{"formula": "trigonal AgTlGeF6", "sg": "P312", "case": "(0001) plane strained biaxially by -4.5%, remaining dimensions unchanged", "xc": "GGA-PBEsol", "remark": "doubtful: two programs disagree under PBEsol", "E_strained − E_unstrained [meV/atom]": 24.05}
{"formula": "rhombohedral SrLa2SnO6", "sg": "R-3", "case": "uniaxial [11-20] strain of -4.5%, laterally clamped", "xc": "GGA-PBEsol", "E_strained − E_unstrained [meV/atom]": 20.82, "uniaxial stress (tension positive) [GPa]": -9.770}
{"formula": "trigonal In3NAs2", "sg": "P3m1", "case": "biaxially strained by +2% in the (10-10) plane", "xc": "PET-MAD-S 1.6 (machine-learned potential)", "E_strained − E_unstrained [meV/atom]": 7.269, "mean biaxial stress (tension positive) [GPa]": 2.358}
{"formula": "monoclinic NaICl2", "sg": "C2/c", "case": "biaxially strained by +1% in the (001) plane", "xc": "WC", "E_strained − E_unstrained [meV/atom]": 0.049, "mean biaxial stress (tension positive) [GPa]": 0.149}